Computed values

Q: What does RPBE give for the (101) facet of triclinic CuNiSe2 (space group P-1) (ISPIN = 1)?
A: The surface energy γ is 0.19 J/m².

Q: What does BEEF-vdW give for Ge2Sb2Se5 (space group P-3m1) (compare: mixture) (remark: relaxed again to a volume 10% larger than its try's)?
A: The formation energy calculated with the BEEF-vdW functional is -0.233 eV atom⁻¹, the Bayesian error estimate for the energy of formation (BEEF-vdW) is 0.048 eV atom⁻¹, the ensemble spread of the energy of decomposition into competing phases is 28 meV/atom and the fraction of the ensemble in which it is lower in energy than the mixture of competing phases is 19 %.

Task: estimate the r2SCAN+U (on a learned potential's structures, which DFT didn't relax again where its forces were small, with any size correction from that potential's own relaxations) result for orthorhombic SrCu2O3 (space group Cmmm) (remark: here with no correction for the supercell's size).
Answer: migration energy for vacancy-mediated O diffusion along the most favorable pathway 0.51 eV

Q: What does r2SCAN with independent particles and HSE06's gap, at long wavelengths give for monoclinic Ca2MoO5 (space group C2) (gap: HSE06, wavelength: 589, thickness: 500)?
A: The long-wavelength refractive index (IPA) is 1.96 and the long-wavelength birefringence in the independent-particle approximation is 0.141.

Q: What does r²SCAN give for tetragonal Ta4FeGa (space group P4/mcc)?
A: The average vacancy-set energy is 3.09 eV.

Task: estimate the r²SCAN result for the (100) surface of Sc4O5 (space group I4/m) (remark: on (100), next to Sc).
Answer: ΔE‡_diss(H2*, r²SCAN) 0.10 eV, r²SCAN transition state energy for dissociative chemisorption of H2 0.00 eV and DFT-r2SCAN energy of side-by-side H2 dissociation products -1.23 eV

Q: What does r²SCAN give for tetragonal NdScSi (space group I4/mmm)?
A: The majority-minus-minority spin polarisation of the current is 59 %.

Task: estimate the r²SCAN result for orthorhombic Ti4NiSi4 (space group Pnma).
Answer: bulk modulus 166 GPa

Q: What does r2SCAN+rVV10 give for the (111) facet of eta-Zr3Zn3O?
A: The surface energy γ is 1.87 J/m².

Task: estimate the r²SCAN result for NaNi3O5 (space group P21/m).
Answer: crystal density 5.44 g/cm3, energy relative to competing phases 85 meV/atom and E_coh per atom 4.41 eV atom⁻¹

Task: estimate the r²SCAN result for cubic GaTaF6 (space group Fm-3m).
Answer: formation enthalpy -3.04 eV atom⁻¹

Q: What does r2SCAN+rVV10 give for tetragonal Mg4CoIn7Sn4As16 (space group I-4)?
A: The magnetic moment is 0.06 μB per atom.